Computed values

We ran DFT-r2SCAN on Fe₂PdNi (P3m1, no. 156) and found that its total magnetic moment per atom is 1.69 μ_B/atom.
When Pb₂ZrSnO₆ (P4mm, no. 99) is calculated with DFT-PBEsol, the crystal density is 8.493 g/cc, the average distance from each atom to its closest neighbor is 2.141 Å, the cell length a is 4.121 Å, the unit-cell edge length c is 8.294 Å and the Sn-site bond distance averaged over the first neighbor shell is 1.988 Å.